Compound	Space group	Case	Method	Net moment [μB per atom]
Hf2VS6	R-3	-	HSE06+D3(BJ)	0.1
Fe2CoNi	P4/mmm	(110)-plane biaxial strain: -4.5%	LDA (VWN)	1.8
VCo	Pm-3m	+1.5% uniaxial strain along [111]	HSE06 hybrid DFT	1.0
Fe2Co5Ni5	C2/m	(010)-plane biaxial strain: +0.5%	DFT (PBEsol)	1.4